At the LAK ΔSCF on r²SCAN geometries level, a Zn atom (neighbours O at 1.94, 1.98, 2.04 and 2.18 Å; nearest metal In at 3.04 Å; 2.11 Å from the defect) at an O vacancy (charge +2; the missing O was bonded to 2 In, 1 Ga and 1 Zn; nearest metals Ga at 1.6 Å, Zn at 2.1 Å, In at 2.6 Å, In at 2.8 Å and Zn at 3.4 Å) in non-crystalline In–Ga–Zn oxide with [In]:[Ga]:[Zn] = 2:1:2 (remark: not checked against measurements; a learned potential made the glass; without the cell's charged background, about 0.2 eV higher per unit of positive charge) shows a core-level Zn 2p binding-energy shift (relative to its element's mean in the defect-free film) of 0.40 eV.

According to r²SCAN ΔSCF, Zn on Ga's site next to interstitial Ga in beta-Ga2O3 (space group C2/m) (charge +2, on the Ga site with 4 O at 1.84 to 1.87 Å, atom: Zn with 4 O at 1.85 to 2.00 Å and 1 Ga at 2.45 Å, part of the defect) (remark: such values missed their lab check, which had only other elements) has a core-level Zn 2p binding-energy shift (relative to Zn on Ga's site at charge -1) of 2.34 eV, an initial-state part of the Zn 2p shift (relative to Zn on Ga's site at charge -1) of 2.94 eV and a final-state (screening) part of the Zn 2p shift (relative to Zn on Ga's site at charge -1) of -0.60 eV.

According to LAK ΔSCF on r²SCAN geometries, a Zn atom (with a share of the trapped electrons; neighbours O at 1.94 and 2.10 Å; H at 1.89 Å; nearest metal Zn at 2.47 Å; 1.53 Å from the defect) at an O vacancy holding one H (charge -1; as H on metal; the missing O was bonded to 1 In and 3 Zn; nearest metals Zn at 1.5 Å, Zn at 1.9 Å, In at 2.2 Å, Zn at 2.7 Å and Zn at 2.9 Å) in amorphous InZnO_x (In/Zn = 1/3) (remark: not checked against measurements; a learned potential made the glass; it may ionize in a larger cell; metals trap two of the electrons, and in HSE06 such forms are almost never as stable as charge +1; without the cell's charged background, about 0.2 eV higher per unit of positive charge) has a core-level Zn 2p binding-energy shift (relative to its element's mean in the defect-free film) of 0.19 eV.

At the HSE06 ΔSCF on r²SCAN geometries level, a Zn atom (neighbours O at 1.93, 1.94, 2.09 and 2.19 Å; nearest metal Zn at 2.80 Å; 3.3 Å from the defect) at an O vacancy (charge +2; the missing O was bonded to 4 Zn; nearest metals Zn at 2.0 Å, Zn at 2.2 Å, Zn at 2.6 Å, Zn at 2.9 Å and Zn at 3.3 Å) in amorphous GaZnO_x (Ga/Zn = 1/5) (remark: not checked against measurements; a learned potential made the glass; without the cell's charged background, about 0.2 eV higher per unit of positive charge) shows a core-level Zn 2p binding-energy shift (relative to its element's mean in the defect-free film) of 0.68 eV.

At the LAK ΔSCF on r²SCAN geometries level, a Zn atom (neighbours O at 1.91, 1.93 and 2.02 Å; H at 1.71 Å; nearest metal Zn at 2.72 Å; 1.71 Å from the defect) at interstitial H (charge -1; as H on metal; nearest metals Zn at 1.7 Å, In at 1.9 Å, Zn at 2.7 Å, Zn at 2.8 Å and Zn at 3.0 Å) in amorphous InZnO_x (In/Zn = 1/5) (remark: not checked against measurements; a learned potential made the glass; usually not the lowest form at this charge; includes a lasting rearrangement of the glass; without the cell's charged background, about 0.2 eV higher per unit of positive charge) shows a core-level Zn 2p binding-energy shift (relative to its element's mean in the defect-free film) of 0.07 eV.

According to HSE06 ΔSCF on r²SCAN geometries, a Zn atom (with a share of the trapped electrons; neighbours O at 2.04, 2.05 and 2.29 Å; nearest metal Ga at 2.54 Å; 1.56 Å from the defect) at an O vacancy with one H 2.5 Å away (charge -1; as H on metal; the missing O was bonded to 2 Ga and 1 Zn; the metals nearest to the vacant site are Ga at 1.4 Å, Zn at 1.6 Å, Ga at 2.9 Å, Ga at 3.4 Å and Zn at 3.4 Å) in non-crystalline In–Ga–Zn oxide with [In]:[Ga]:[Zn] = 2:3:1 (remark: not checked against measurements; a learned potential made the glass; metals trap two of the electrons, and in HSE06 such forms are almost never as stable as charge +1; without the cell's charged background, about 0.2 eV higher per unit of positive charge) has a core-level Zn 2p binding-energy shift (relative to its element's mean in the defect-free film) of 0.05 eV.

At the HSE06 ΔSCF on r²SCAN geometries level, a Zn atom (neighbours O at 1.93, 1.96 and 2.00 Å; H at 1.65 Å; nearest metal Ga at 2.81 Å; 1.65 Å from the defect) at interstitial H (charge -1; as H on metal; nearest metals Zn at 1.7 Å, Ga at 1.7 Å, Ga at 2.8 Å, Ga at 3.0 Å and Ga at 3.4 Å) in amorphous GaZnO_x (Ga/Zn = 2/1) (remark: not checked against measurements; a learned potential made the glass; usually not the lowest form at this charge; without the cell's charged background, about 0.2 eV higher per unit of positive charge) shows a core-level Zn 2p binding-energy shift (relative to its element's mean in the defect-free film) of 0.77 eV.

According to LAK ΔSCF on r²SCAN geometries, a Zn atom (neighbours O at 1.93, 1.95 and 1.97 Å; H at 1.64 Å; nearest metal Ga at 2.92 Å; 1.64 Å from the defect) at an O vacancy with one H 2.2 Å away (charge -1; as H on metal; the missing O was bonded to 2 Ga and 1 Zn; the metals nearest to the vacant site are Ga at 1.4 Å, Ga at 1.6 Å, Zn at 2.4 Å, Ga at 2.7 Å and Zn at 3.1 Å) in amorphous GaZnO_x (Ga/Zn = 5/1) (remark: not checked against measurements; a learned potential made the glass; metals trap two of the electrons; without the cell's charged background, about 0.2 eV higher per unit of positive charge) has a core-level Zn 2p binding-energy shift (relative to its element's mean in the defect-free film) of -0.26 eV.

According to LAK ΔSCF on r²SCAN geometries, a Zn atom (neighbours O at 1.97, 2.02 and 2.03 Å; H at 1.62 Å; nearest metal Zn at 2.72 Å; 1.62 Å from the defect) at an O vacancy with one H 2.8 Å away (charge -1; as H on metal; the missing O was bonded to 3 Ga; the metals nearest to the vacant site are Ga at 1.5 Å, Ga at 1.6 Å, Ga at 2.5 Å, Zn at 3.3 Å and Zn at 3.7 Å) in amorphous GaZnO_x (Ga/Zn = 1/2) (remark: not checked against measurements; a learned potential made the glass; metals trap two of the electrons, and in HSE06 such forms are almost never as stable as charge +1; without the cell's charged background, about 0.2 eV higher per unit of positive charge) has a core-level Zn 2p binding-energy shift (relative to its element's mean in the defect-free film) of -0.32 eV.

At the r²SCAN ΔSCF level, a Zn atom (with a share of the trapped electrons; neighbours O at 2.02, 2.08 and 2.10 Å; nearest metal Zn at 2.43 Å; 1.63 Å from the defect) at an O vacancy (charge 0; the missing O was bonded to 1 In, 1 Ga and 2 Zn; nearest metals Zn at 1.6 Å, Zn at 1.6 Å, In at 2.0 Å, Ga at 2.3 Å and Zn at 3.3 Å) in non-crystalline In–Ga–Zn oxide with [In]:[Ga]:[Zn] = 2:1:3 (remark: not checked against measurements; a learned potential made the glass) shows a core-level Zn 2p binding-energy shift (relative to its element's mean in the defect-free film) of 0.01 eV.